Formula & Symmetry & Case & Theory & Result & experiment \\
\hline
Ag2SiSe3 & Cc & at 3 GPa & PBEsol & ρ 6.277 g/cc; ⟨d$_{NN}$⟩ 2.359 Å; shortest Se nearest-neighbour distance 2.233 Å; maximum distance from Se to its first-shell neighbors 3.491 Å; volume strain ε$_{V}$ -11.15 % & - \\
Ag$_{2}$In$_{2}$SnSb & R3m, No. 160 & - & r2SCAN & ρ 7.566 g/cc; ⟨d$_{NN}$⟩ 2.880 Å; a 4.601 Å; c 24.63 Å; mean distance d$_{avg}$ of the 8 nearest atoms from the Ag site 2.911 Å & - \\
Ir$_{2}$NiAg$_{3}$ & C2/m, No. 12 & - & r2SCAN & ρ 14.21 g/cc; ⟨d$_{NN}$⟩ 2.701 Å; a 9.591 Å; b-axis lattice constant 2.718 Å; c 7.649 Å; lattice angle β of the conventional cell 116.0 degrees & - \\
GeI$_{4}$ (germanium tetraiodide) & I-42m, No. 121 & - & r²SCAN+D3(BJ) & ρ 4.386 g/cc; ⟨d$_{NN}$⟩ 2.519 Å; a 6.227 Å; c 11.33 Å; mean distance d$_{avg}$ of the 4 nearest atoms from the Ge site 2.519 Å & GeI4 (cubic, Pa-3): density 4.322 g/cm³ (299 K, specific gravity 26/26 °C) \\
NaBiTi$_{2}$O$_{6}$ (sodium bismuth titanate) & P4mm, No. 99 & - & PBEsol & ρ 5.750 g/cc; ⟨d$_{NN}$⟩ 1.958 Å; a 5.407 Å; c 4.185 Å; mean distance d$_{avg}$ of the 6 nearest atoms from the Ti site 2.001 Å & Na0.5Bi0.5TiO3 (alloy, rhombohedral perovskite, R3c): density 6.01 g/cm³ (ceramic, X-ray density, powder XRD Rietveld) \\
C$_{4}$H$_{6}$N$_{2}$S$_{2}$Si & Pmmn, No. 59 & - & HSE06+D3 & ρ 1.377 g/cc; ⟨d$_{NN}$⟩ 1.222 Å; a 7.509 Å; b-axis lattice constant 10.21 Å; c 5.487 Å; mean distance d$_{avg}$ of the 4 nearest atoms from the Si site 1.789 Å & - \\
CsNbS$_{3}$ & Amm2, No. 38 & - & PBEsol & ρ 3.892 g/cc; ⟨d$_{NN}$⟩ 2.509 Å; a 4.277 Å; mean distance d$_{avg}$ of the 11 nearest atoms from the Cs site 3.629 Å & - \\
C4H10 & P21/c & -1.2% biaxial strain in the (001) plane & HSE06+D3 & ρ 0.907 g/cc; ⟨d$_{NN}$⟩ 1.093 Å; shortest C nearest-neighbour distance 1.091 Å; maximum distance from C to its first-shell neighbors 1.096 Å & - \\
Zr6CO2 & P-31m & - & r2SCAN & ρ 6.714 g/cc; ⟨d$_{NN}$⟩ 2.291 Å; a 5.683 Å; c 5.230 Å; mean distance d$_{avg}$ of the 3 nearest atoms from the Zr site 2.302 Å & - \\
ScPtAu$_{2}$ & P4/mmm, No. 123 & - & r2SCAN & ρ 15.26 g/cc; ⟨d$_{NN}$⟩ 2.894 Å; a 4.092 Å; c 4.119 Å; mean distance d$_{avg}$ of the 12 nearest atoms from the Au site 2.900 Å & - \\
V$_{2}$Se$_{3}$SH$_{2}$ & R3m, No. 160 & - & HSE06+D3 & ρ 5.364 g/cc; ⟨d$_{NN}$⟩ 2.136 Å; a 6.351 Å; c 19.83 Å & - \\
Hf$_{5}$Zn$_{4}$Al & P4/mmm, No. 123 & - & r2SCAN & ρ 11.00 g/cc; ⟨d$_{NN}$⟩ 2.841 Å; a 3.237 Å; mean first-shell distance at the Hf site 2.961 Å & - \\
MgZnSe$_{2}$ & Pmm2, No. 25 & - & HSE06 & ρ 4.165 g/cc; ⟨d$_{NN}$⟩ 2.503 Å & - \\
V$_{8}$FeCoZn$_{2}$ & I4/mmm, No. 139 & - & PBEsol & ρ 7.170 g/cc; ⟨d$_{NN}$⟩ 2.525 Å; a 4.170 Å; c 17.40 Å; mean first-shell distance at the V site 2.672 Å & - \\
Li$_{2}$CaAg$_{2}$Bi$_{2}$ & R-3m, No. 166 & - & r2SCAN & ρ 7.041 g/cc; ⟨d$_{NN}$⟩ 2.926 Å; a 4.771 Å; c 24.69 Å; mean distance d$_{avg}$ of the 10 nearest atoms from the Bi site 3.094 Å & - \\
Ag7In2 & P-3m1 & - & r2SCAN & ρ 9.916 g/cc; ⟨d$_{NN}$⟩ 2.848 Å; a 4.711 Å; c 8.578 Å; mean distance d$_{avg}$ of the 8 nearest atoms from the In site 2.879 Å & - \\
Mg$_{3}$Ga$_{2}$O$_{6}$ & R3m, No. 160 & - & HSE06 & ρ 4.220 g/cc; ⟨d$_{NN}$⟩ 1.950 Å; a 3.214 Å; c 40.69 Å; mean first-shell distance at the Ga site 2.001 Å & - \\
KZnBi & P4/nmm, No. 129 & - & PBEsol & ρ 5.794 g/cc; ⟨d$_{NN}$⟩ 3.069 Å; a 4.720 Å; c 8.065 Å; mean distance d$_{avg}$ of the 4 nearest atoms from the Zn site 2.853 Å & - \\
Hf2FeCo3 & P63/mmc & - & r2SCAN & ρ 11.73 g/cc; ⟨d$_{NN}$⟩ 2.544 Å; a 4.982 Å; c 7.770 Å; mean distance d$_{avg}$ of the 6 nearest atoms from the Fe site 2.429 Å & - \\
Al$_{4}$Te$_{2}$SeS & R3m, No. 160 & - & r²SCAN+D3(BJ) & ρ 3.639 g/cc; ⟨d$_{NN}$⟩ 2.516 Å; a 3.871 Å; c 50.03 Å; mean distance d$_{avg}$ of the 4 nearest atoms from the Al site 2.538 Å & - \\
GdCoAl$_{2}$ & Cmmm, No. 65 & - & PBEsol & ρ 6.219 g/cc; ⟨d$_{NN}$⟩ 2.556 Å; a 4.165 Å; b-axis lattice constant 18.10 Å; c 3.827 Å; mean first-shell distance at the Al site 2.462 Å & - \\
Hf$_{4}$MoGe$_{3}$ & I4/mcm, No. 140 & - & r2SCAN & ρ 11.93 g/cc; ⟨d$_{NN}$⟩ 2.710 Å; a 10.42 Å; c 5.272 Å; mean distance d$_{avg}$ of the 15 nearest atoms from the Hf site 3.107 Å & - \\
La$_{5}$ScAs$_{6}$ & C2/m, No. 12 & - & r2SCAN & ρ 5.824 g/cc; ⟨d$_{NN}$⟩ 2.974 Å; a 7.462 Å; b-axis lattice constant 12.92 Å; c 7.460 Å; lattice angle β of the conventional cell 109.5 degrees & - \\
Li$_{2}$CdPbO$_{4}$ & P2/m, No. 10 & - & r2SCAN & ρ 7.108 g/cc; ⟨d$_{NN}$⟩ 2.204 Å; a 5.395 Å; b-axis lattice constant 3.238 Å; c 5.710 Å; lattice angle β of the conventional cell 111.4 degrees & - \\
Sc2Zr2O7 & Fd-3m & - & r2SCAN & ρ 4.786 g/cc; ⟨d$_{NN}$⟩ 2.107 Å; a 10.22 Å; mean distance d$_{avg}$ of the 6 nearest atoms from the Zr site 2.067 Å & - \\
HgMn$_{2}$GeO$_{6}$ & R3, No. 146 & - & r2SCAN & ρ 7.208 g/cc; ⟨d$_{NN}$⟩ 1.939 Å; a 5.095 Å; c 14.73 Å; mean distance d$_{avg}$ of the 6 nearest atoms from the Hg site 2.411 Å & - \\
TaTi2W3Al2 & C2 & - & r2SCAN & ρ 11.46 g/cc; ⟨d$_{NN}$⟩ 2.569 Å; a 7.051 Å; b-axis lattice constant 7.122 Å; c 5.093 Å; lattice angle β of the conventional cell 90.73 degrees & - \\
CdCu$_{8}$ & I4/mmm, No. 139 & - & r2SCAN & ρ 9.257 g/cc; ⟨d$_{NN}$⟩ 2.499 Å; a 7.793 Å; c 3.667 Å; mean distance d$_{avg}$ of the 12 nearest atoms from the Cd site 2.657 Å & - \\
V2MoO6 & P-31m & - & r2SCAN & ρ 5.366 g/cc; ⟨d$_{NN}$⟩ 1.955 Å; a 4.861 Å; c 4.443 Å; mean distance d$_{avg}$ of the 6 nearest atoms from the V site 1.954 Å & - \\
BaCaHgAs$_{2}$ & Cmc2$_{1}$, No. 36 & - & HSE06 & ρ 6.179 g/cc; ⟨d$_{NN}$⟩ 2.889 Å; a 4.450 Å; c 7.162 Å; mean distance d$_{avg}$ of the 4 nearest atoms from the Hg site 2.768 Å & - \\
FeGe$_{2}$ (iron digermanide) & P4$_{2}$/mnm, No. 136 & - & r2SCAN & ρ 6.787 g/cc; ⟨d$_{NN}$⟩ 2.300 Å; a 5.797 Å; c 2.928 Å; shortest interatomic distance involving Fe 2.300 Å & FeGe2 (tetragonal, I4/mcm): density 7.7 g/cm³ \\
MoSn$_{2}$S$_{6}$ & P-31m, No. 162 & - & r²SCAN+rVV10 & ρ 4.435 g/cc; ⟨d$_{NN}$⟩ 2.460 Å; a 6.339 Å; c 5.656 Å; mean distance d$_{avg}$ of the 6 nearest atoms from the Mo site 2.422 Å & - \\